Simulation summary

compound; space group; functional; remark; E_form [eV atom⁻¹]; measured
VP4; C2/c; mBEEF; doubtful: it includes the strain energy of another functional's geometry; -0.33; -
ZrCu2Ga; Fm-3m; GGA-PBEsol; -; -0.33; -
scandium monosulphide; P6_3/mmc; SCAN+rVV10; doubtful: it includes the strain energy of another functional's geometry; -2.13; ScS (NaCl type, Fm-3m): formation enthalpy -413 kJ/mol, or -2.14 eV/atom (298 K)
CuInSnSe4; I-4; revTPSS; doubtful: it includes the strain energy of another functional's geometry; -0.36; -
V3SnSe8; P-3m1; rev-vdW-DF2; -; -0.53; -
CsKAgSb; Ama2; HSE; doubtful: it includes the strain energy of another functional's geometry; -0.44; -
Pt2AgGa2; P4/mbm; r2SCAN+SOC; -; -0.49; -
CsRbPdH4; I-4m2; SevenNet-l3i5 (machine-learned potential); -; -0.27; -
OsSbS; P21/c; MS-PBEl; doubtful: it includes the strain energy of another functional's geometry; -0.16; -
Cs3TlK4S4; Pm; GGA-PBEsol; -; -0.97; -
TiNiGe2; P4/nmm; PET-OMat-S (machine-learned potential); -; -0.46; -
Y4SbP2Bi; P4/mmm; HSE; doubtful: it includes the strain energy of another functional's geometry; -1.42; -
TiNb3Al6Pt6; Pmm2; r²SCAN; -; -0.67; -
In4AsNSb2; Pm; N12; -; 0.15; -
Al4Se5S; Cm; PET-OMat-S+D3(BJ) (machine-learned potential); -; -0.87; -
Rb10CuAuO4Te2; I4/mmm; GGA-PBEsol; -; -1.05; -
SiGe3C6; Cm; MACE-MPA-0 (machine-learned potential); -; 0.56; -
BeZnSiGeAs4; I-4; WC; -; -0.16; -
NbW2B6; R-3m; r2SCAN-L; doubtful: it includes the strain energy of another functional's geometry; -0.26; -
Co3Ag; Pmmn; GGA-PBEsol; -; 0.33; -
Pb4SeTe2S; Cmmm; r²SCAN; -; -0.54; -
Li10CuAgO8; C2/m; HSE; -; -1.56; -
Ga2TeSe; P3m1; PBEsol+D3(BJ); -; -0.37; -
Ga4Al3P3As4; R3m; PET-OMat-S (machine-learned potential); -; -0.43; -